Computed values

amorphous InGaZnO4 of low density (5.53 g/cm³), O atom (bonded to 2 In and 1 Ga; 3.11 Å from the defect) at interstitial H (charge -1; as a hydroxyl; nearest metals In at 2.5 Å, In at 2.7 Å, Zn at 2.7 Å, In at 2.7 Å and In at 2.9 Å)
functional: r²SCAN
remark: such values missed their lab check; a learned potential made the glass; metals trap two of the electrons, and in HSE06 such forms are almost never as stable as charge +1; includes a lasting rearrangement of the glass
¹⁷O QCC (C_Q): 5.27 MHz
η (EFG): 0.63